Calculated properties

Compound, Case, Method, Remark, Result
clean α-Al2O3(0001) surface, "C atom (in CH3; bonded to 3 H, and to Al of the surface; one of 2 alike) of reacted InMe3 (split into CH3In (on O) and 2 × CH3 (on Al)), coverage 0.73 per nm²", r2SCAN+rVV10, other products may be lower, shortest bond length C-H 1.09 Å; longest bond length C-H 1.10 Å; bond length C-Al (to the surface) 1.98 Å; height above the adsorbate-free surface's top heavy atom 2.5 Å
"hydroxylated monoclinic HfO2(-111), with 2.3 terminal OH and 2.3 bridging OH per nm²", "Hf atom (in C6H17HfN2; bonded to H and 2 N, and to 2 O of the surface) of the adsorbed product of the step O-Hf(NEtMe)3* → O-HfH(NEtMe)2* + MeN=CHMe (earlier: Hf(NEtMe)4 binds at O-H and loses NEtMe as HNEtMe), coverage 0.76 per nm²", PBEsol ΔSCF on r2SCAN+rVV10 geometries, not checked against measurements; the product may have lower forms; less sure for a transition metal in a compound, core-level Hf 4f7/2 binding-energy shift (relative to Hf bonded to 4 N in gaseous Hf(NEtMe)4) 0.39 eV